DFT results

Sn7Co3 (100) (Im-3m, no. 229), nonmagnetic calculation
functional: r2SCAN meta-GGA
work function: 4.5 eV

Mn6ScGe6 (10-11) (P6/mmm, no. 191)
functional: r2SCAN meta-GGA
work function: 4.6 eV

PtNi4La (131) (Cmmm, no. 65)
functional: r2SCAN meta-GGA
work function: 3.9 eV

Nb2TaB2 (301) (P4/mbm, no. 127)
functional: r2SCAN meta-GGA
work function: 4.0 eV

In7Mg2 (10-10) (P-31m, no. 162)
functional: r2SCAN meta-GGA
work function: 3.9 eV

Rh6BaB4 (11-20) (P6/mmm, no. 191)
functional: r2SCAN meta-GGA
work function: 3.6 eV

La2Pd3Si (R-3m), (10-11) surface
functional: r2SCAN meta-GGA
work function: 2.7 eV

Li6ZnGe2 (C2/m), (001) surface
functional: r2SCAN meta-GGA
work function: 3.1 eV

In3Pt2 (10-10) (P-3m1, no. 164)
functional: r2SCAN+rVV10
work function: 4.4 eV

In2La2Ca2N (001) (I4/mmm, no. 139)
functional: r2SCAN meta-GGA
work function: 2.9 eV

Ga7CuSr2 (110) (P-4m2, no. 115)
functional: r2SCAN meta-GGA
work function: 3.5 eV

Sc5Se3 (Pnma), (110) surface
functional: r2SCAN meta-GGA
work function: 3.0 eV

Al6MoHf (111) (P4/mmm, no. 123)
functional: r2SCAN meta-GGA
work function: 4.2 eV

VTaC (201) (P2/m, no. 10)
functional: r2SCAN+rVV10
work function: 4.5 eV

Hg2AcO (001) (P4/nmm, no. 129)
functional: r2SCAN meta-GGA
work function: 3.6 eV

Ni5Pt4 (I4/mmm), (101) surface
functional: r2SCAN meta-GGA
work function: 4.8 eV

Li6Au (Cmcm), (110) surface
functional: DFT (PBEsol)
work function: 2.8 eV

V2NiGa (Immm), (010) surface
functional: r2SCAN meta-GGA
work function: 4.2 eV

CrB-type YGe (Cmcm), (001) surface
functional: r2SCAN+rVV10
work function: 3.2 eV

RhYGe2 (001) (Cmcm, no. 63)
functional: r2SCAN meta-GGA
work function: 4.2 eV

Al2Ti3 (103) (I4/mmm, no. 139)
functional: r2SCAN meta-GGA
work function: 3.8 eV

Zr5HfSi4 (100) (P4/m, no. 83)
functional: r2SCAN meta-GGA
work function: 3.6 eV

cubic SrMoO3 (Pm-3m), (211) surface
functional: r2SCAN meta-GGA
work function: 3.7 eV

PtSi2 (101) (Pnnm, no. 58)
functional: r2SCAN meta-GGA
work function: 4.7 eV

CaMn2Ge2 (I4/mmm), (105) surface
functional: r2SCAN meta-GGA
work function: 3.6 eV

La3As2Cl (011) (Immm, no. 71)
functional: r2SCAN meta-GGA
work function: 2.6 eV

BeCu2GeTe4 (110) (I-4, no. 82)
functional: r2SCAN+rVV10
work function: 5.2 eV

Sc2Cd3In3 (Pmmm), (112) surface
functional: r2SCAN meta-GGA
work function: 4.0 eV

Rh3YC (221) (Pm-3m, no. 221)
functional: r2SCAN meta-GGA
work function: 4.0 eV

Pd3MnGe2 (110) (Pmc2_1, no. 26)
functional: r2SCAN meta-GGA
work function: 4.3 eV

TbOsB2 (Pnma), (011) surface
functional: r2SCAN meta-GGA
work function: 2.4 eV

Al2ZnAu2 (11-20) (P-3m1, no. 164)
functional: r2SCAN meta-GGA
work function: 4.7 eV